First-principles data

Q: What does DFT (r2SCAN) give for an O atom (bonded to 1 In, 1 Ga and 2 Zn; 2.55 Å from the defect) at an O vacancy (charge +2; the missing O was bonded to 2 In, 1 Ga and 1 Zn; nearest metals Zn at 2.2 Å, In at 2.5 Å, In at 2.6 Å, Ga at 3.0 Å and Ga at 3.3 Å) in low-density a-InGaZnO4 model with ρ = 5.53 g·cm⁻³ (remark: not checked against measurements; a learned potential made the glass; includes a lasting rearrangement of the glass; without the cell's charged background, about 0.2 eV higher per unit of positive charge; with the core hole its sign may differ)?
A: The ΔEB(O 1s, initial state) with respect to the pristine-film O average is 0.20 eV and the ΔEB(O 1s, initial state) with respect to the same site in the defect-free cell is 0.13 eV.